Within r2SCAN, InGa5P2As4 (space group Pm) (+2.4% equibiaxial strain in (001), other strain components zero) is found to have an electron band mass of 0.05 m0.